Simulation summary

compound, system, theory, remark, isotropic ⁷³Ge hyperfine coupling a [MHz], axial ⁷³Ge hyperfine coupling b (A∥ = a + 2b) [MHz]
diamond-cubic germanium, "Ga on a lattice site adjacent to N on a lattice site, at the measured lattice, charge -1, spin 1/2, about C3v symmetry, nucleus: Ge with 4 Ge at 2.45 to 2.46 Å, 8.27 Å from the atom with the most spin, mean of 6 alike", DFT-HSE06, the cell is far too small for this state; sensitive to the k-mesh; the isotropic part lacks core polarization, -12.7, -0.25